First-principles data

Task: estimate the r²SCAN result for RhIrSi2 (P21/m, no. 11) (+0.5% biaxial strain parallel to (010)) (remark: doubtful: the average over energy may be far from the value at the Fermi level itself, and can even change the other way).
Answer: density of states within about 0.2 eV of the Fermi energy 0.309 states/eV per atom

Q: What does GGA-PBEsol give for SnVTiS6 (R3, no. 146)?
A: The density of states within about 0.2 eV of the Fermi energy is 0.303 states/eV per atom.

Task: estimate the HSE result for NpS (Fm-3m) (+2.4% biaxial strain in the (001) plane, other dimensions held) (remark: doubtful: the cells may be in different spin or electronic states, so their differences needn't come from the stated change).
Answer: density of states within about 0.2 eV of the Fermi energy 0.449 states/eV per atom, DOS spin polarization near E_F 15.15 %, largest local magnetic moment (spin contribution) 3.672 μ_B, E_strain -189.6 meV atom⁻¹ and average in-plane normal stress (+ tensile, − compressive) 0.567 GPa
Experimentally, unstrained NpS (NaCl type, Fm-3m) has an ordered moment of 0.9 μB (for Np).

Task: estimate the HSE result for Pt2ZnPb2 (P-3m1).
Answer: density of states within about 0.2 eV of the Fermi energy 0.356 states/eV per atom

Task: estimate the WC result for V2TaTiO6 (R3, no. 146).
Answer: density of states within about 0.2 eV of the Fermi energy 0.706 states/eV per atom, DOS spin polarization near E_F 31.88 % and largest local magnetic moment (spin contribution) 1.891 μ_B

Q: What does HISS give for Pt4FeNi3 (P4/mmm, no. 123)?
A: The density of states within about 0.2 eV of the Fermi energy is 0.266 states/eV per atom, the DOS spin polarization near E_F is -30.18 % and the largest local magnetic moment (spin contribution) is 3.534 μ_B.

Task: estimate the WC result for ordered W0.25Mo0.75 (P2/m, no. 10) (under uniaxial strain of +1.5% in the [001] direction, other dimensions fixed).
Answer: density of states within about 0.2 eV of the Fermi energy 0.603 states/eV per atom and average band velocity magnitude at E_F 6.893 10⁵ m/s

Task: estimate the r2SCAN+rVV10 result for FeV2S6 (C2/m) (+2% uniaxial strain along [010]).
Answer: density of states within about 0.2 eV of the Fermi energy 0.323 states/eV per atom

Task: estimate the PBEsol+SOC result for RhFe3 (Fm-3m, no. 225).
Answer: density of states within about 0.2 eV of the Fermi energy 0.654 states/eV per atom, largest local magnetic moment (spin contribution) 2.797 μ_B and highest atom-resolved orbital moment m_L in absolute value 0.063 μ_B

Task: estimate the LDA result for Al5Ni4Ti (P4/mmm, no. 123) (+2% biaxial strain parallel to (001)).
Answer: density of states within about 0.2 eV of the Fermi energy 0.499 states/eV per atom

Q: What does LAK give for MoTiCN (R3m, no. 160) (in the unit cell of ZrMoCN)?
A: The density of states within about 0.2 eV of the Fermi energy is 0.438 states/eV per atom and the average band velocity magnitude at E_F is 4.490 10⁵ m/s.

Q: What does PBEsol+D3(BJ) give for Hg2PbSe2Te (Immm, no. 71)?
A: The density of states within about 0.2 eV of the Fermi energy is 0.344 states/eV per atom.

Q: What does r²SCAN give for Ga5RuU (P4/mmm, no. 123) (shear strain of +3.6% between the [110] and [001] directions) (remark: not the ground state)?
A: The density of states within about 0.2 eV of the Fermi energy is 0.501 states/eV per atom, the DOS spin polarization near E_F is 23.42 % and the largest local magnetic moment (spin contribution) is 2.192 μ_B.

Q: What does LDA give for full-Heusler Co2MnSi (-2% biaxial strain parallel to (111)) (remark: doubtful: the average over energy may be far from the value at the Fermi level itself, and can even change the other way)?
A: The density of states within about 0.2 eV of the Fermi energy is 0.425 states/eV per atom, the average band velocity magnitude at E_F is 3.979 10⁵ m/s and the DOS spin polarization near E_F is 31.81 %.

Task: estimate the r2SCAN+D3(BJ) result for SbSe2 (P63/mmc, no. 194).
Answer: density of states within about 0.2 eV of the Fermi energy 0.499 states/eV per atom and energy relative to the C2/m phase 260.2 meV atom⁻¹

Task: estimate the LDA result for Nb2Se (P4/nmm) (-2% biaxial strain in the (001) plane).
Answer: density of states within about 0.2 eV of the Fermi energy 0.765 states/eV per atom

Q: What does r2SCAN+rVV10 give for MoWVSe6 (P3m1, no. 156) (in the unit cell of NbWMoSe6)?
A: The density of states within about 0.2 eV of the Fermi energy is 0.098 states/eV per atom, the DOS spin polarization near E_F is 0.91 %, the shear modulus (VRH average) is 30.06 GPa, the Hill Young's modulus E_H is 73.16 GPa, the C11 is 159.4 GPa and the C12 is 38.86 GPa.

Q: What does rev-vdW-DF2 give for PtNi2Te3Se3 (R3) (on the lattice of PtPd2Te3Se3)?
A: The density of states within about 0.2 eV of the Fermi energy is 0.463 states/eV per atom.

Q: What does HISS give for Au4CoRu4 (I4/mmm, no. 139)?
A: The density of states within about 0.2 eV of the Fermi energy is 0.456 states/eV per atom, the DOS spin polarization near E_F is -35.31 % and the largest local magnetic moment (spin contribution) is 2.562 μ_B.

Task: estimate the GGA-PBEsol result for PdRu2CoGe4 (Pm, no. 6).
Answer: density of states within about 0.2 eV of the Fermi energy 0.389 states/eV per atom, DOS spin polarization near E_F -20.74 % and largest local magnetic moment (spin contribution) 0.398 μ_B

Q: What does r²SCAN give for RuNb8 (I4/mmm, no. 139) (under uniaxial strain of +1% in the [100] direction, other dimensions fixed)?
A: The density of states within about 0.2 eV of the Fermi energy is 0.987 states/eV per atom, the E_strain is 1.226 meV atom⁻¹ and the uniaxial normal stress (compression negative) is 2.714 GPa.

Task: estimate the LDA result for Ga3Y (Pm-3m, no. 221).
Answer: density of states within about 0.2 eV of the Fermi energy 0.396 states/eV per atom and average band velocity magnitude at E_F 7.578 10⁵ m/s

Task: estimate the r2SCAN+SOC result for GaLaCaGe (Amm2, no. 38).
Answer: density of states within about 0.2 eV of the Fermi energy 0.402 states/eV per atom and average band velocity magnitude at E_F 3.420 10⁵ m/s

Q: What does LDA give for Ba2YZrO6 (C2/m) (remark: doubtful: the average over energy may be far from the value at the Fermi level itself, and can even change the other way)?
A: The density of states within about 0.2 eV of the Fermi energy is 1.016 states/eV per atom.